Calculated properties

With PBEsol on HSE06 geometries, we obtain for Ta on the Hf site in HfO$_2$ (Pca2$_1$) (charge -1, spin 1, about C1 symmetry, nucleus: O with 2 Hf at 2.08 Å and 1 Ta at 2.12 Å, 2.12 Å from the atom with the most spin) (remark: the electron may be partly the host's own) an isotropic hyperfine parameter a for ¹⁷O of 3.76 MHz, an anisotropic part b of the ¹⁷O hyperfine interaction (A∥ = a$_{iso}$ + 2b) of 0.97 MHz, a ¹⁷O quadrupolar coupling constant C$_Q$ of 1.88 MHz and a site spin magnetisation (Voronoi-cell integration) of 0.065 electrons.

Calculations on the gas-phase ligand exchange ZrH2Cl2 + AlH3 → ZrH3Cl + AlH2Cl with ωB97M-V//ωB97X-D3(BJ) (remark: not checked against measurements) yield a H(products) − H(reactants) at 298 K of 53.1 kJ/mol, a Gibbs free energy change for the reaction at 100 °C and 1 bar of 49.7 kJ/mol, a Gibbs free energy change for the reaction at 200 °C and 1 bar of 48.6 kJ/mol, a Gibbs free energy change for the reaction at 300 °C and 1 bar of 47.4 kJ/mol and a Gibbs free energy change for the reaction at 400 °C and 1 bar of 46.1 kJ/mol.

With DFT (r2SCAN), we obtain for diffusive transport of zirconium along the Σ3[1-10](112) symmetric tilt GB in copper (fcc) (remark: this method missed its lab check) a segregation energy, E$_{seg}$, with respect to the most stable bulk site in Cu (negative for attraction) of -0.71 eV.

With optB88-vdW on rev-vdW-DF2 geometries, we obtain for an ordered monolayer of the carboxylic acid C13H10O2 (R-COOH → RCOO* + ½ H2, R = biphenyl-4-yl) on adsorbate-free RuAl(110) (areal density 3.19 nm⁻², 2-molecule supercell) (remark: not checked against measurements; r2SCAN+rVV10's magnetism here may be an artefact) an average reaction energy per adsorbate (uncoated surface and gas as reference, negative = favourable) of -2.18 eV.

With PBEsol at r2SCAN's lattice, we obtain for Si on the Zr site paired with F at an interstitial site in monoclinic ZrO$_2$ (charge -1, C1 symmetry, local vibrational mode: the 3rd highest of 4) (remark: its lab check passed, but had no case like this) a mode frequency (harmonic) of 937 cm^-1.

With RPBE//rev-vdW-DF2, we obtain for atomic H adsorbed on Si-terminated C54-TiSi2(111) precovered with 1.7 C6H6 per nm² (lateral cell area: 1.82 nm²) (remark: the same calculation in rev-vdW-DF2 missed its lab check on clean surfaces; the clean surface's cell may differ in width) a ΔE$_{ads}$ relative to the clean surface (positive = weaker adsorption) of -0.07 eV.

Calculations on an O atom (bonded to 3 In and 1 Ga; 3.87 Å from the defect) at interstitial H (charge -1; as a hydroxyl; nearest metals In at 2.6 Å, In at 2.6 Å, In at 2.9 Å, In at 3.2 Å and In at 3.5 Å) in non-crystalline In-Ga oxide of metal composition In:Ga = 3:1 with DFT (r2SCAN) (remark: such values missed their lab check; a learned potential made the glass; metals trap two of the electrons, and in HSE06 such forms are almost never as stable as charge +1) yield a ¹⁷O quadrupole coupling constant (C_Q) of 2.45 MHz and an EFG asymmetry parameter η of 0.11.

Calculations on an O atom (neighbours In at 2.01 Å (which has 6 O), Ga at 2.02 Å (5 O), In at 2.26 Å (7 O), In at 2.29 Å (6 O)) in amorphous In-Ga oxide (In:Ga = 1:1) (defect-free, quenched sample 8, 1 eV broadening, energy scale calibrated to ZnO's measured peak) with r2SCAN with a full core hole (remark: such values missed their lab check; a learned potential made the glass) yield a X-ray absorption onset E$_{onset}$ at the O K edge (0.25 Mb criterion) of 531.63 eV, a centroid energy of the O K-edge absorption spectrum between 528 and 548 eV of 538.65 eV, an O K-edge XAS peak position (1st of 4 peaks) of 533.4 eV, an O K-edge XAS peak position (peak 2 of 4) of 536.1 eV, an O K-edge XANES peak position (peak 3 of 4) of 539.3 eV and a photon energy of the 4th of 4 absorption maxima at the oxygen K edge of 541.6 eV.